First-principles data

WC in Fm-3m by PBEsol => enthalpy of formation 0.22 eV/atom [measured: WC (P-6m2): formation enthalpy = -40.47 kJ/mol, or -0.2097 eV/atom (298.15 K)]